the reaction Ti(HF)NF* → TiNF* + HF* on N/Ti-terminated TiN(100); r2SCAN+rVV10//rev-vdW-DF2 (remark: the same calculation in rev-vdW-DF2 missed its lab check; freeing the products takes more than this barrier; a reactant or product has no intact minimum); intrinsic activation energy of the surface step, from the adsorbed reactant 0.37 eV
loss of one H atom from adsorbed AlHI2 to the surface, forming AlI2* and H*, on Al-terminated CuAl2(001) (θ phase); optB88-vdW//rev-vdW-DF2 (remark: the same calculation in rev-vdW-DF2 missed its lab check); intrinsic activation energy of the surface step, from the adsorbed reactant 0.48 eV; ETS − E(gas-phase reactant) -1.58 eV
SiBrCl2(a) → SiBrCl(a) + Cl(a) on the Si-terminated (10-12) face of NbSi2; rev-vdW-DF2 (remark: this method missed its lab check); intrinsic activation energy of the surface step, from the adsorbed reactant 0.20 eV
Al(N(CH3)2)2(acac)* → Al(N(CH3)2)2* + acac* on the Al/Co-terminated CoAl(110) surface, acac: acetylacetonate; RPBE//rev-vdW-DF2 (remark: the reactant is unbound in this method, so this means little); intrinsic activation energy of the surface step, from the adsorbed reactant 0.68 eV
elementary step CH3CH(C)NCHCNC(CH2)CH2* + * → CH3CH(C)NCHCNC(CH)CH2* + H* on Ni(111); optB88-vdW//rev-vdW-DF2 (remark: the same calculation in rev-vdW-DF2 missed its lab check); intrinsic activation energy of the surface step, from the adsorbed reactant 1.23 eV
CO2* → CO* + O* step on an Ir(111) surface pre-dosed with 5.8 CO per nm², 1.03 nm² surface supercell; r2SCAN+rVV10//rev-vdW-DF2 (remark: the same calculation in rev-vdW-DF2 missed its lab check on clean surfaces' barriers); intrinsic activation energy of the surface step, from the adsorbed reactant 0.64 eV; Ea of the reverse step, with the products adsorbed apart as the reference 1.33 eV; ETS − E(gas-phase reactant) 0.35 eV; coverage-induced shift of the transition-state energy from its clean-surface value, both relative to the gas phase 0.19 eV
elementary step CH3Cl* + * → CH3* + Cl* on Mo(321); rev-vdW-DF2 (remark: this method missed its lab check); intrinsic activation energy of the surface step, from the adsorbed reactant 0.18 eV; ETS − E(gas-phase reactant) -0.70 eV
surface reaction CH3NH_ads → CH3_ads + NH_ads over W(110); rev-vdW-DF2 (remark: this method missed its lab check); intrinsic activation energy of the surface step, from the adsorbed reactant 1.27 eV
Ti(C6H6)2* → Ti(C6H6)* + C6H6* on the Si-terminated TiSi(210) surface (b < c < a); optB88-vdW//rev-vdW-DF2 (remark: the same calculation in rev-vdW-DF2 missed its lab check; DFT didn't follow the whole path); intrinsic activation energy of the surface step, from the adsorbed reactant 0.55 eV; ETS − E(gas-phase reactant) -0.56 eV
NH3* → NH2* + H* on ethylbenzene-precovered Ru(0001) (1.3 molecules/nm²), 1.59 nm² cell, PhEt: ethylbenzene; r2SCAN+rVV10//rev-vdW-DF2 (remark: the same calculation in rev-vdW-DF2 missed its lab check on clean surfaces' barriers); intrinsic activation energy of the surface step, from the adsorbed reactant 1.40 eV; Ea of the reverse step, with the products adsorbed apart as the reference 1.61 eV; ETS − E(gas-phase reactant) 0.30 eV
CHCHCHCCH(a) → CHCHCH(a) + CHC(a) at the Si-terminated TaSi2(10-12) surface; rev-vdW-DF2 (remark: this method missed its lab check); intrinsic activation energy of the surface step, from the adsorbed reactant 1.29 eV
dissociation of SiH3OC(CH3)(CHC(CH3)(O))* into acac* and SiH3* on Si-terminated NiSi2(111), acac: acetylacetonate; optB88-vdW//rev-vdW-DF2 (remark: the same calculation in rev-vdW-DF2 missed its lab check; a lower, chelated state may have been missed); intrinsic activation energy of the surface step, from the adsorbed reactant 0.95 eV
the reaction RhO* → Rh* + O* on Rh(111); r2SCAN+rVV10//rev-vdW-DF2 (remark: the same calculation in rev-vdW-DF2 missed its lab check; the slab's lower magnetic state isn't used); intrinsic activation energy of the surface step, from the adsorbed reactant 0.14 eV
AlHCl_ad → AlH_ad + Cl_ad on Al-terminated γ-TiAl (110); optB88-vdW//rev-vdW-DF2 (remark: the same calculation in rev-vdW-DF2 missed its lab check); intrinsic activation energy of the surface step, from the adsorbed reactant 0.25 eV
CH3CHCH(a) → CH2CHCH(a) + H(a) on the Al-terminated (100) face of RuAl; optB88-vdW//rev-vdW-DF2 (remark: the same calculation in rev-vdW-DF2 missed its lab check); intrinsic activation energy of the surface step, from the adsorbed reactant 1.46 eV
the reaction SiClN(C(CH3)(NCH(CH3)2))(CH(CH3)2)* → SiN(C(CH3)(NCH(CH3)2))(CH(CH3)2)* + Cl* on Ni/Si-terminated NiSi(111); RPBE//rev-vdW-DF2 (remark: the surface itself rearranges); intrinsic activation energy of the surface step, from the adsorbed reactant 0.40 eV
the reaction CH2NH* → CH2N* + H* on Cu(111); optB88-vdW//rev-vdW-DF2 (remark: the same calculation in rev-vdW-DF2 missed its lab check); intrinsic activation energy of the surface step, from the adsorbed reactant 1.38 eV; ETS − E(gas-phase reactant) 0.62 eV
SiBrI* → SiBr* + I* on the Si-terminated tetragonal MoSi2(112) surface; rev-vdW-DF2 (remark: this method missed its lab check); intrinsic activation energy of the surface step, from the adsorbed reactant 0.05 eV
the reaction AlH(N(CH3)2)* → AlH* + N(CH3)2* on Al-terminated Al3Ti(110); rev-vdW-DF2 (remark: this method missed its lab check); intrinsic activation energy of the surface step, from the adsorbed reactant 0.83 eV
the reaction C2H6* → C2H5* + H* on Si-terminated IrSi(011) (axes b < a < c); rev-vdW-DF2 (remark: this method missed its lab check); intrinsic activation energy of the surface step, from the adsorbed reactant 0.99 eV; ETS − E(gas-phase reactant) 0.74 eV
reaction step Ta(NH)Cl5(ad) → Ta(HCl)NCl4(ad) over ε-TaN(10-11) with nitrogen termination; rev-vdW-DF2 (remark: this method missed its lab check; the path may rise further; only an estimate, as no saddle converged; the top lies below the separated reactants or products); intrinsic activation energy of the surface step, from the adsorbed reactant 0.62 eV
dissociation of adsorbed CH2C(CH2)NH2 into adsorbed CH2C(CH)NH2 and H on Mo/N-terminated β-Mo2N(001); RPBE//rev-vdW-DF2 (remark: the program warned about an electronic state); intrinsic activation energy of the surface step, from the adsorbed reactant 0.57 eV
Al(CH3CH(CH2)CH3)2(acac)* → Al(CH3CH(CH2)CH3)(acac)* + CH3CH(CH2)CH3* on the Al/Rh-terminated RhAl(110) surface, acac: acetylacetonate; RPBE//rev-vdW-DF2 (remark: only an estimate, as no saddle converged; the reactant is unbound in this method, so this means little); intrinsic activation energy of the surface step, from the adsorbed reactant 0.60 eV
AlCl2F(a) → AlCl2(a) + F(a) on the Al-terminated (110) face of Al3Ta; RPBE//rev-vdW-DF2; intrinsic activation energy of the surface step, from the adsorbed reactant 0.67 eV; ETS − E(gas-phase reactant) -0.94 eV